We ran r2SCAN meta-GGA on a Zn atom (bonded to 3 O; 3.35 Å from the defect) at an O vacancy holding one H (charge -1; as H on metal; the missing O was bonded to 1 In, 1 Ga and 1 Zn; nearest metals Zn at 1.5 Å, Ga at 1.9 Å, In at 2.2 Å, Zn at 2.7 Å and In at 3.1 Å) in amorphous InGaZnO4 of low density (5.24 g/cm³) (remark: not checked against measurements; a learned potential made the glass; metals trap two of the electrons, and in HSE06 such forms are almost never as stable as charge +1; without the cell's charged background, about 0.2 eV higher per unit of positive charge; with the core hole its sign may differ) and found that its Zn 1s XPS binding energy shift (initial-state approximation) referenced to the mean of all Zn sites in the defect-free film is 0.29 eV and its Zn 1s BE shift (initial state only, same atom, defective minus pristine) is -0.04 eV.